CCSD(T) with measured sublimation enthalpies gives the reaction MoH2Cp2(g) + 4/3 (CH3)2NNH2(g) → Mo(s) + 2 cyclo[CH2CH2CH2CHCH](g) + 4/3 CH3NCH2(g) + 2/3 N2(g) a heat of reaction at 298 K (ΔH) of -2.19 eV. CCSD(T) with measured sublimation enthalpies and rev-vdW-DF2's formation energy of the solid gives the overall reaction Ni(CO)4 (g) + Si2H6 (g) → NiSi2 (s) + 4CO (g) + 3H2 (g) a heat of reaction at 298 K (ΔH) of 0.07 eV. ωB97M(2) with measured sublimation enthalpies predicts that the reaction Rh(C2H4)2(acac)(g) + 14 HCOOH(g) → Rh(s) + 23 CO(g) + 29/2 H2(g) + 7 H2O(g) (acac: acetylacetonate) (remark: the same calculation in ωB97M-V missed its lab check) has a heat of reaction at 298 K (ΔH) of 14.25 eV. ωB97M(2) with measured sublimation enthalpies and rev-vdW-DF2's formation energy of the solid predicts that the reaction CoCp(CO)2(g) + 2/3 Si3H8(g) → CoSi2(s) + 5/2 C2H2(g) + 2 CO(g) + 8/3 H2(g) (remark: the same calculation in ωB97M-V missed its lab check) has a heat of reaction at 298 K (ΔH) of 5.63 eV. ωB97M-V with measured sublimation enthalpies gives conversion of one Ru(PF3)5(g) with 15 HCHO(g) to Ru(s), releasing 15 CO(g), 5 PH3(g) and 15 HF(g) (remark: this method missed its lab check) a heat of reaction at 298 K (ΔH) of 9.96 eV. ωB97M-V with measured sublimation enthalpies gives the conversion of IrH(CO)4(g) + 4 H2O(g) into elemental Ir(s) + 4 CO2(g) + 9/2 H2(g) (remark: this method missed its lab check) a heat of reaction at 298 K (ΔH) of -0.12 eV. ωB97M(2) with measured sublimation enthalpies and rev-vdW-DF2's formation energy of the solid predicts that the reaction 2 RuH2(PF3)4(g) + 3 SiHCl3(g) + H2(g) → Ru2Si3(s) + 8 PF3(g) + 9 HCl(g) (remark: the same calculation in ωB97M-V missed its lab check) has a heat of reaction at 298 K (ΔH) of 8.72 eV. CCSD(T) with measured sublimation enthalpies and rev-vdW-DF2's formation energy of the solid predicts that the reaction NbH3Cp2(g) + 8 SiH3Cl(g) → NbSi2(s) + 2 cyclo[CH(SiH3)CHCHCHCH](g) + 4 SiCl2(g) + 21/2 H2(g) has a heat of reaction at 298 K (ΔH) of 4.80 eV.